Calculated properties

compound; system; functional; remark; result
a-In-Ga-O (cation ratio In:Ga = 1:2); "Ga atom (neighbours O at 1.80, 1.92 and 1.92 Å; H at 1.55 Å; nearest metal Ga at 2.85 Å; 1.55 Å from the defect) at an O vacancy holding one H (charge -1; as H on metal; the missing O was bonded to 2 In and 1 Ga; nearest metals In at 1.9 Å, In at 1.9 Å, Ga at 1.9 Å, In at 3.3 Å and Ga at 3.5 Å)"; HSE06 on r2SCAN geometries; "such values missed their lab check; a learned potential made the glass; metals trap two of the electrons, and in HSE06 such forms are almost never as stable as charge +1"; "⁷¹Ga QCC (C_Q) 33.4 MHz; quadrupolar asymmetry 0.70"
amorphous In-Ga-Zn oxide (In:Ga:Zn = 2:3:1); "Ga atom (with a share of the trapped electrons; neighbours O at 1.91, 1.92 and 1.93 Å; nearest metal Ga at 2.47 Å; 2.02 Å from the defect) at an O vacancy (charge 0; the missing O was bonded to 2 Ga and 1 Zn; nearest metals Ga at 0.9 Å, Ga at 2.0 Å, Zn at 2.2 Å, Zn at 2.9 Å and Ga at 3.2 Å)"; HSE06 on r2SCAN geometries; "such values missed their lab check; a learned potential made the glass; includes a lasting rearrangement of the glass; the sign means little, as η is near 1"; "⁷¹Ga QCC (C_Q) 22.4 MHz; quadrupolar asymmetry 0.98"
amorphous indium gallium zinc oxide with an atomic ratio of In:Ga:Zn = 1:2:1; "Ga atom (bonded to 4 O; 3.58 Å from the defect) at an O vacancy with one H 2.3 Å away (charge -1; as H on metal; the missing O was bonded to 1 In, 2 Ga and 1 Zn; the metals nearest to the vacant site are Ga at 1.6 Å, In at 1.7 Å, Ga at 2.5 Å, Zn at 2.6 Å and In at 3.7 Å)"; r2SCAN meta-GGA; "such values missed their lab check; a learned potential made the glass; metals trap two of the electrons, and in HSE06 such forms are almost never as stable as charge +1"; "⁷¹Ga QCC (C_Q) 23.7 MHz; quadrupolar asymmetry 0.35"
a-In-Ga-O (cation ratio In:Ga = 2:1); "Ga atom (bonded to 5 O; 2.84 Å from the defect) at an O vacancy holding one H (charge +1; as H on metal; the missing O was bonded to 2 In and 2 Ga; nearest metals In at 1.9 Å, Ga at 2.0 Å, In at 2.1 Å, Ga at 2.9 Å and Ga at 3.6 Å)"; r2SCAN meta-GGA; "such values missed their lab check; a learned potential made the glass; includes a lasting rearrangement of the glass; the sign means little, as η is near 1"; "⁷¹Ga QCC (C_Q) -17.9 MHz; quadrupolar asymmetry 1"
amorphous Ga-Zn oxide (Ga:Zn = 5:1); "Ga atom (bonded to 4 O; 3.88 Å from the defect) at an O vacancy (charge +2; the missing O was bonded to 3 Ga; nearest metals Ga at 2.0 Å, Ga at 2.1 Å, Ga at 2.7 Å, Ga at 2.7 Å and Zn at 3.2 Å)"; LAK on r2SCAN geometries; "such values missed their lab check; a learned potential made the glass"; ⁷¹Ga QCC (C_Q) 17.4 MHz
a-In-Ga-O (cation ratio In:Ga = 1:5); "Ga atom (bonded to 4 O; 2.99 Å from the defect) at an O vacancy with two H 3.9 and 4.1 Å away (charge 0; as two H on metals; the missing O was bonded to 3 Ga; the metals nearest to the vacant site are Ga at 2.1 Å, Ga at 2.1 Å, Ga at 2.8 Å, Ga at 2.9 Å and Ga at 2.9 Å)"; r2SCAN meta-GGA; "such values missed their lab check; a learned potential made the glass; includes a lasting rearrangement of the glass"; "⁷¹Ga QCC (C_Q) 21.6 MHz; quadrupolar asymmetry 0.88"
amorphous indium gallium zinc oxide with an atomic ratio of In:Ga:Zn = 1:4:1; "Ga atom (bonded to 4 O; 3.30 Å from the defect) at interstitial H (charge +1; as a hydroxyl; nearest metals Ga at 2.4 Å, Zn at 2.5 Å, Ga at 3.1 Å, Ga at 3.2 Å and Ga at 3.3 Å)"; LAK on r2SCAN geometries; "such values missed their lab check; a learned potential made the glass; includes a lasting rearrangement of the glass"; ⁷¹Ga QCC (C_Q) 20.3 MHz
a-Ga-Zn-O (cation ratio Ga:Zn = 2:1); "Ga atom (bonded to 4 O; 3.83 Å from the defect) at interstitial H (charge -1; as H on metal; nearest metals Ga at 1.7 Å, Zn at 1.8 Å, Ga at 2.2 Å, Zn at 3.0 Å and Ga at 3.1 Å)"; r2SCAN meta-GGA; "such values missed their lab check; a learned potential made the glass; usually not the lowest form at this charge; the sign means little, as η is near 1"; "⁷¹Ga QCC (C_Q) 20.2 MHz; quadrupolar asymmetry 0.90"
a-In-Ga-O (cation ratio In:Ga = 1:1); "Ga atom (neighbours O at 1.84, 1.92, 1.95 and 2.09 Å; H at 1.63 Å; nearest metal Ga at 3.02 Å; 1.63 Å from the defect) at an O vacancy holding two H (charge 0; as two H on metals; the missing O was bonded to 2 In and 1 Ga; nearest metals Ga at 1.7 Å, In at 2.2 Å, In at 2.2 Å, In at 3.6 Å and Ga at 3.7 Å)"; r2SCAN meta-GGA; "such values missed their lab check; a learned potential made the glass"; "⁷¹Ga QCC (C_Q) -18.6 MHz; quadrupolar asymmetry 0.69"
a-In-Ga-O (cation ratio In:Ga = 3:1); "Ga atom (bonded to 5 O; to 6 O without the defect; 2.10 Å from the defect) at an O vacancy (charge 0; the missing O was bonded to 3 In and 1 Ga; nearest metals In at 1.8 Å, In at 2.0 Å, Ga at 2.1 Å, In at 2.7 Å and Ga at 3.7 Å)"; LAK on r2SCAN geometries; "such values missed their lab check; a learned potential made the glass; it may ionize in a larger cell"; ⁷¹Ga QCC (C_Q) 13.5 MHz
amorphous indium gallium zinc oxide with an atomic ratio of In:Ga:Zn = 3:1:2; "Ga atom (bonded to 4 O; 3.55 Å from the defect) at an O vacancy with one H 4.4 Å away (charge -1; as H on metal; the missing O was bonded to 3 In; the metals nearest to the vacant site are In at 1.5 Å, In at 2.2 Å, Ga at 2.5 Å, In at 2.7 Å and In at 3.5 Å)"; r2SCAN meta-GGA; "such values missed their lab check; a learned potential made the glass; it may ionize in a larger cell; metals trap two of the electrons, and in HSE06 such forms are almost never as stable as charge +1; includes a lasting rearrangement of the glass"; "⁷¹Ga QCC (C_Q) -10.8 MHz; quadrupolar asymmetry 0.80"
a-Ga-Zn-O (cation ratio Ga:Zn = 1:1); "Ga atom (bonded to 4 O; 3.00 Å from the defect) at an O vacancy (charge +2; the missing O was bonded to 2 Ga and 1 Zn; nearest metals Ga at 3.0 Å, Zn at 3.0 Å, Ga at 3.0 Å, Ga at 3.0 Å and Ga at 3.7 Å)"; LAK on r2SCAN geometries; "such values missed their lab check; a learned potential made the glass; includes a lasting rearrangement of the glass"; ⁷¹Ga QCC (C_Q) -11.7 MHz
amorphous In-Ga-Zn oxide (In:Ga:Zn = 3:1:1); "Ga atom (bonded to 5 O; 3.81 Å from the defect) at an O vacancy with one H 4.0 Å away (charge -1; as H on metal; the missing O was bonded to 2 In and 2 Zn; the metals nearest to the vacant site are Ga at 1.6 Å, In at 1.6 Å, Zn at 2.1 Å, Ga at 3.2 Å and Zn at 3.4 Å)"; LAK on r2SCAN geometries; "such values missed their lab check; a learned potential made the glass; it may ionize in a larger cell; metals trap two of the electrons, and in HSE06 such forms are almost never as stable as charge +1"; ⁷¹Ga QCC (C_Q) 13.4 MHz
amorphous-phase Ga2O3; "Ga atom (bonded to 4 O; 3.20 Å from the defect) at interstitial H (charge +1; as a hydroxyl; nearest metals Ga at 2.5 Å, Ga at 2.5 Å, Ga at 2.8 Å, Ga at 2.9 Å and Ga at 3.2 Å)"; HSE06 on r2SCAN geometries; "such values missed their lab check; a learned potential made the glass; includes a lasting rearrangement of the glass"; ⁷¹Ga QCC (C_Q) -14.1 MHz
amorphous indium gallium zinc oxide with an atomic ratio of In:Ga:Zn = 1:1:2; "Ga atom (neighbours O at 1.86, 1.86, 1.86 and 1.97 Å; nearest metal Ga at 2.83 Å; 3.33 Å from the defect) at an O vacancy (charge +2; the missing O was bonded to 1 Ga and 3 Zn; nearest metals Zn at 1.7 Å, Zn at 2.4 Å, Ga at 2.4 Å, Zn at 3.0 Å and Ga at 3.3 Å)"; LAK on r2SCAN geometries; "such values missed their lab check; a learned potential made the glass; includes a lasting rearrangement of the glass"; "⁷¹Ga QCC (C_Q) 37.6 MHz; quadrupolar asymmetry 0.40"